Simulation summary

1. monoclinic Hf5Zr2N2 [C2/m]: Eliashberg theory (on r²SCAN's linear response, with PBEsol's spin-orbit correction) ξ_0 (clean limit, r2SCAN + any SOC correction) 27 nm, product λ⟨ω²⟩ of EPC constant and mean square phonon frequency in r2SCAN, with any SOC correction 371 meV², ω_ln 13.8 meV
2. tetragonal Cd2SnSiAs4 [I-4]: r²SCAN+rVV10 ΔH_f -0.18 eV per atom
3. orthorhombic CaPdP2O7 [Imma]: derived from AMSET without the carriers' screening of phonons (r²SCAN's bands fitted to HSE06's, with spin-orbit coupling), and from the phonons' Boltzmann equation (r²SCAN) figure of merit zT at 600 K and optimal electron doping, with κ_l scaled from its 300 K value 0.0109
4. monoclinic Dy2MgTiO6 [P21/c]: DFT-r2SCAN mean atomic volume 11.2 Å³/atom
5. monoclinic Cu5(SeO3)4Cl2 [P21/c]: r²SCAN+U shear modulus 20 GPa, Young's modulus 52 GPa
6. RbPd3O6 [C2/m]: DFT-r2SCAN ΔH_f -0.73 eV per atom
7. Nb2Co3Ga [P63/mmc], (11-22) surface: DFT-r2SCAN vacuum work function 4.31 eV
8. tetragonal Mn4RuGa5 [P4/mmm], (103) facet: DFT-r2SCAN vacuum work function 4.30 eV
9. orthorhombic La3GaTe6 [Cmc21], (221) facet: r²SCAN+rVV10 specific surface energy 0.50 J/m²
10. monoclinic Tb2Cr2C3 [C2/m]: DFT-r2SCAN bulk elastic modulus 155 GPa
11. monoclinic Mg4VO5 [C2/m]: r²SCAN+U (remark: without LO-TO splitting) highest phonon wavenumber at q = 0 (without LO–TO splitting) 610 cm^-1
12. KH [Fm-3m]: DFT-r2SCAN shear modulus 11 GPa, Young's modulus 27 GPa
13. tetragonal La2ZnO2 [I4/mmm]: DFT-r2SCAN lowest principal value of ρ_e-ph at 300 K from r2SCAN with any correction for spin-orbit interaction 47.73 uOhm cm
14. orthorhombic Sc3Se [Cmcm], (010) facet: DFT-r2SCAN vacuum work function 3.49 eV
15. CdZn3O4 [P3m1]: HSE06 with spin-orbit coupling where it matters, averaged at 300 K, over all directions average hole effective mass (HSE06) 2.64 mₑ
16. tetragonal BiGa2Se4 [P4/nnc]: HSE06 with spin-orbit coupling where it matters, at 300 K HSE06 density-of-states hole mass m_dh 2.05 mₑ